r2SCAN+rVV10 on rescaled r2SCAN geometries predicts that one Cl atom captured by the C monovacancy in Ta2AlC [P6_3/mmc] (Cl adjacent to 6 Ta and 6 C) (remark: not checked against measurements; a site further from the vacancy may bind it more) has an interstitial Cl–vacancy binding energy without zero-point correction (positive = attractive) of -1.10 eV and an E_b(Cl–vacancy) for interstitial Cl (positive = bound, incl. r²SCAN ZPE) of -1.10 eV.